Re4CrSi3 [I4/mcm] was studied in PBEsol, where its electronic DOS in a window of about ±0.4 eV centered on the Fermi energy equals 0.785 states/eV per atom.
Within r2SCAN, AlIn2Sb3 [Cmmm] (remark: doubtful: the cells may differ in a second way, such as a distortion that only some of them made, so their differences needn't come from the stated change) is found to have an electronic DOS in a window of about ±0.4 eV centered on the Fermi energy of 0.516 states/eV per atom.
CaPd6Bi [Cmmm] (P4/mmm order) was studied in HSE06, where its electronic DOS in a window of about ±0.4 eV centered on the Fermi energy equals 0.295 states/eV per atom.
Within GFN1-xTB (tight binding), NbS2 [Pa-3] is found to have an electronic DOS in a window of about ±0.4 eV centered on the Fermi energy of 2.256 states/eV per atom, a polycrystalline Poisson's ratio ν (Hill average) of 0.387, a longitudinal sound velocity vl (polycrystalline) of 4.411 km s⁻¹, a polycrystalline transverse sound velocity of 1.894 km s⁻¹ and a Debye characteristic temperature from elastic data of 247.2 K. Experiment gives NbS2 (phase not stated) a Debye temperature of 265 K.
InAuCa [Pnma] was studied in r2SCAN, where its electronic DOS in a window of about ±0.4 eV centered on the Fermi energy equals 0.421 states/eV per atom.
Within HISS, Y3ScGa2Se6 [Cm] (-0.8% biaxial strain in the (100) plane) is found to have an electronic DOS in a window of about ±0.4 eV centered on the Fermi energy of 0.388 states/eV per atom, a strain energy of 1.088 meV per atom and an average in-plane stress (σxx + σyy)/2 (tensile > 0) of -0.887 GPa.
Within HSE06, GaZn4Pt2Si [P-6] is found to have an electronic DOS in a window of about ±0.4 eV centered on the Fermi energy of 0.122 states/eV per atom.
TiOF [P41212] was studied in OFR2, where its electronic DOS in a window of about ±0.4 eV centered on the Fermi energy equals 0.532 states/eV per atom, its spin polarization near the Fermi level equals 92.30 % and its largest single-site spin moment (m_max) equals 0.908 μ_B.
Within LDA, Zr5HfC3N3 [Cm] ((001) biaxial strain, ε = -3.6%) is found to have an electronic DOS in a window of about ±0.4 eV centered on the Fermi energy of 0.301 states/eV per atom.
Within PBEsol, Cr6Al2GaB6 [C2/m] is found to have an electronic DOS in a window of about ±0.4 eV centered on the Fermi energy of 0.596 states/eV per atom.
CrMo2W2N5 [P3m1] (P3m1 chemical order, 4% hetero-pairs) was studied in TM, where its electronic DOS in a window of about ±0.4 eV centered on the Fermi energy equals 0.661 states/eV per atom.
Al6GaInFe8 [Fmmm] (FM) was studied in BEEF-vdW, where its electronic DOS in a window of about ±0.4 eV centered on the Fermi energy equals 1.122 states/eV per atom, its spin polarization near the Fermi level equals -62.72 % and its largest single-site spin moment (m_max) equals 0.850 μ_B.
Cu9MnNb2 [P4/mmm] was studied in HSE06 (remark: not the ground state), where its electronic DOS in a window of about ±0.4 eV centered on the Fermi energy equals 0.443 states/eV per atom, its spin polarization near the Fermi level equals -31.24 % and its largest single-site spin moment (m_max) equals 4.378 μ_B.
Mo2NbVSe8 [Pmm2] was studied in LDA, where its electronic DOS in a window of about ±0.4 eV centered on the Fermi energy equals 0.599 states/eV per atom and its largest single-site spin moment (m_max) equals 0.000 μ_B.
Ga4AgCuNi6 [I4/mmm] ((100) biaxial strain, ε = +1%) was studied in PBEsol, where its electronic DOS in a window of about ±0.4 eV centered on the Fermi energy equals 0.509 states/eV per atom, its strain energy equals 2.126 meV per atom and its average in-plane stress (σxx + σyy)/2 (tensile > 0) equals 2.698 GPa.
Zn4Ag4ScYSr2 [C2/m] (+3.38% shear deformation between [001] and [010]) was studied in r2SCAN+SOC, where its electronic DOS in a window of about ±0.4 eV centered on the Fermi energy equals 0.702 states/eV per atom.
Within LDA, MoNbC2 [P-6] (remark: doubtful: the average over energy may be far from the value at the Fermi level itself, and can even change the other way) is found to have an electronic DOS in a window of about ±0.4 eV centered on the Fermi energy of 0.576 states/eV per atom.
Within r2SCAN+rVV10, NbMo3Se6Te2 [P3m1] (remark: doubtful: the average over energy may be far from the value at the Fermi level itself, and can even change the other way) is found to have an electronic DOS in a window of about ±0.4 eV centered on the Fermi energy of 0.256 states/eV per atom.
Pd9ScMg2 [R-3m] (pressure: 4 GPa) was studied in PBEsol, where its electronic DOS in a window of about ±0.4 eV centered on the Fermi energy equals 0.638 states/eV per atom.
Al2AgNiRu2 [P4mm] (pressure: 5 GPa) was studied in LDA, where its electronic DOS in a window of about ±0.4 eV centered on the Fermi energy equals 0.810 states/eV per atom.
Within PBEsol, PbTiScN [P-3m1] (P-3m1 chemical order, 0% hetero-pairs) is found to have an electronic DOS in a window of about ±0.4 eV centered on the Fermi energy of 0.486 states/eV per atom.
Within rev-vdW-DF2, Nb3WS7Te [Pm] (under biaxial strain of +2.4% in the (001) plane, other dimensions fixed) is found to have an electronic DOS in a window of about ±0.4 eV centered on the Fermi energy of 0.622 states/eV per atom, a strain energy of 15.06 meV per atom and an average in-plane stress (σxx + σyy)/2 (tensile > 0) of 5.010 GPa.
SnIn3Ni12 [P4/mmm] was studied in PBEsol, where its electronic DOS in a window of about ±0.4 eV centered on the Fermi energy equals 1.100 states/eV per atom, its spin polarization near the Fermi level equals -21.91 % and its largest single-site spin moment (m_max) equals 0.251 μ_B.
Ga2Co3Mn [P-3m1] (uniaxially strained by +2.4% along [1-100]) was studied in PBEsol, where its electronic DOS in a window of about ±0.4 eV centered on the Fermi energy equals 0.672 states/eV per atom, its spin polarization near the Fermi level equals 36.32 %, its largest single-site spin moment (m_max) equals 2.809 μ_B, its strain energy equals 3.973 meV per atom and its σ (uniaxial, tension positive) equals 4.860 GPa.
Ta5Al3 [I4/mcm] was studied in SG4 (remark: doubtful: the average over energy may be far from the value at the Fermi level itself, and can even change the other way), where its electronic DOS in a window of about ±0.4 eV centered on the Fermi energy equals 0.674 states/eV per atom.
Within rVV10, AlZnIr2 [P42/mmc] (remark: doubtful) is found to have an electronic DOS in a window of about ±0.4 eV centered on the Fermi energy of 0.288 states/eV per atom.
Within MVS, Al3NiNb2 [P63/mmc] is found to have an electronic DOS in a window of about ±0.4 eV centered on the Fermi energy of 0.473 states/eV per atom.
Within SG4, V2Mo3HfN6 [P3m1] is found to have an electronic DOS in a window of about ±0.4 eV centered on the Fermi energy of 0.446 states/eV per atom.
Within revTPSS, MnAg9Au2 [P4/mmm] is found to have an electronic DOS in a window of about ±0.4 eV centered on the Fermi energy of 0.336 states/eV per atom, a spin polarization near the Fermi level of -25.42 % and a largest single-site spin moment (m_max) of 4.098 μ_B.
Within r2SCAN, AgNiBa4O8 [Cmmm] (uniaxially strained by -1% along [100]) is found to have an electronic DOS in a window of about ±0.4 eV centered on the Fermi energy of 0.622 states/eV per atom, a spin polarization near the Fermi level of -26.19 %, a largest single-site spin moment (m_max) of 0.255 μ_B, a strain energy of 0.579 meV per atom and a σ (uniaxial, tension positive) of -1.202 GPa.
Within HSE06, Cu4SiGeTe6 [Cm] ((100) biaxial strain, ε = -0.8%) is found to have an electronic DOS in a window of about ±0.4 eV centered on the Fermi energy of 0.088 states/eV per atom, a strain energy of 1.181 meV per atom and an average in-plane stress (σxx + σyy)/2 (tensile > 0) of -0.895 GPa.
AgV6Se8 [R-3] was studied in LDA, where its electronic DOS in a window of about ±0.4 eV centered on the Fermi energy equals 0.789 states/eV per atom.